First-principles data

crystal & symmetry & system & method & remark & result \\
\hline
AgCo2Cu2Al5 & C2/m & - & TM & doubtful: it includes the strain energy of another functional's geometry & ΔEf -0.23 eV/atom \\
TaMo3 & Immm & -1% uniaxial strain along [001] & r2SCAN & - & distance from Ta to its farthest first-shell neighbor 2.773 angstrom; average transverse strain 0.325 % \\
Sb2B2PAs3 & Cm & - & PET-OMat-S (machine-learned potential) & - & softest optical mode frequency at q = 0 (negative if unstable) 57.95 1/cm \\
InGa2TeSe2 & P3m1 & +2% biaxial strain in the (0001) plane & HSE06+D3 & - & calculated electronic band gap 0.61 eV \\